Calculated properties

wurtzite ZnO (P63mc), Bi on Zn's site, net spin 0 μB at charge +3 and 1 μB at charge +2; DD-r²SCAN (remark: such values missed their lab check); vertical emission energy for radiative capture of an electron by the defect in charge state +3: 1.65 eV; vertical photoionisation energy for hole release from charge state +3: 1.70 eV
hydroxylated monoclinic HfO2(-111), with 2.3 terminal OH and 2.3 bridging OH per nm², band of the skeletal bend at Mo bonded to five F and two O (mixed with the skeletal bend at Hf bonded to F and six O; the lower in wavenumber of 2 such; one mode per cell) at the reacting site after the step O-H* + MoF6 → O-MoF5* + HF, 1.3 nm² cell; PBEsol (remark: not checked against measurements; other bonds also changed, which the equation doesn't show; the product may have lower forms; less sure, as it couples to atoms that were held); surface-normal component of the infrared intensity per cell: 1.5 km/mol
gas-phase ligand exchange Ir(Me-amd)(CO)2 + AlCl3 → IrCl(CO)2 + Al(Me-amd)Cl2, Me-amd: N,N'-dimethylacetamidinate; ωB97M-V//ωB97X-D3(BJ) (remark: not checked against measurements); TS enthalpy at 298 K relative to separated reactants (singlet pathway, step 1 of 2): -125.9 kJ/mol
α-cristobalite SiO2(101) surface with 4.9 single silanol groups per nm², band of the Si-O stretch of O bonded to Mo and Si (mixed with the rock of CH3 bonded to N; one mode per cell) at the reacting site after the step O-H* + Mo(NtBu)2(NMe2)2 → O-Mo(NtBu)2(NMe2)* + HNMe2, A_cell = 1.6 nm²; PBEsol (remark: the product may have lower forms); mean bond length ⟨r⟩ of the stretching bonds: 1.607 Å
otherwise clean c(4×4)α-reconstructed GaAs(001), reaction AsH2C(CH3)3(g) + Cl* → AsHC(CH3)3* + HCl(g) (exchange with a surface group; the molecule's H atom bonds to the surface group's Cl atom, and the rest of the molecule stays on the surface) at a surface Ga atom, H on a neighbouring As, middle dimer of its block, 1.28 nm² cell; transition-state theory on rev-vdW-DF2//r²SCAN+rVV10 (remark: not checked against measurements; the barrier may be largely the molecule's release from another site); log10 of the rate constant in s⁻¹ from the adsorbed state at 400 °C: 2.5; log10 of the rate constant in s⁻¹ from the adsorbed state at 550 °C: 4.4; log10 of the rate constant in s⁻¹ from the adsorbed state at 700 °C: 5.8
ZnTe (F-43m), S on Te's site at the perfect screw dislocation, Burgers vector 1/2⟨110⟩, line along ⟨110⟩, lowest core structure found, one defect per 17.3 Å of line; r2SCAN (remark: this method missed its lab check in Si); segregation energy to the dislocation with E_F at VBM + 0.12 eV, sign chosen so that positive means attraction: 0.28 eV; segregation energy to the dislocation with E_F at VBM + 1.45 eV, sign chosen so that positive means attraction: 0.28 eV
alpha-Al2O3, Tc_Al, charge +2, spin 1, about C1 symmetry, nucleus: O with 3 Al at 1.88 to 2.04 Å and 1 Tc at 1.93 Å, 1.93 Å from the atom with the most spin; DD-PBE0 on HSE06 geometries; Fermi contact hyperfine coupling a_iso of ¹⁷O: -4.35 MHz; ¹⁷O anisotropic HFCC A_aniso (A∥ = A_iso + 2A_aniso): 5.39 MHz; ¹⁷O NQCC: -3.12 MHz; spin-up minus spin-down electron count in the atom's Voronoi cell: 0.121 electrons
wurtzite AlN (P63mc), nearest-neighbor Ca_Al–Si_Al pair, charge +1, C1 symmetry, atom: the defect's Si, with 4 N as neighbours; r2SCAN; single-atom spring constant k_max along the stiffest direction with all other atoms clamped: 37.0 eV/Å²; on-site force constant along the intermediate principal axis (all other atoms fixed): 30.3 eV/Å²; lowest eigenvalue of the single-atom Hessian (all other atoms frozen): 28.6 eV/Å²